Simulation summary

We ran HSE06 on ScHfPtZn (P4mm, no. 99) (remark: doubtful: it includes the strain energy of another functional's geometry) and found that its formation energy is -0.8 eV per atom.
We ran WC on RuS2 (P42/mnm) and found that its formation energy is -0.5 eV per atom. Experimentally, RuS2 (Pa-3) has a formation enthalpy of -206 kJ/mol (298 K).
When Ga8As7N (P3m1, no. 156) is calculated with PBEsol, the highest zone-centre vibration of the computed cell is 504.8 cm⁻¹ and the energy of mixing from GaN and GaAs in the P63mc structure is 89.45 meV/atom.
When MgPb3SnS5 (R3m, no. 160) is calculated with PET-OMAD-S (machine-learned potential), the lowest optical phonon at the zone centre (negative if imaginary) is 33.95 cm⁻¹.
When Sc2RuSn (P4/mmm) is calculated with HSE06, the density of states within about 0.2 eV of the Fermi level is 0.257 states/eV per atom and the mean Fermi velocity is 6.572 10⁵ m/s.
We ran HSE06 on TaVCu6Zn4 (I4/mmm, no. 139) (under 5 GPa pressure) and found that its density of states within about 0.4 eV of the Fermi level is 0.343 states/eV per atom.
We ran PBEsol on MgBi2F8 (C2/m, no. 12) and found that its formation energy is -2.7 eV per atom.
We ran PBEsol on CaMgZn2Al (I-4m2) (+1.5% biaxial strain in the (001) plane) and found that its lowest optical phonon at the zone centre (negative if imaginary) is 98.72 cm⁻¹.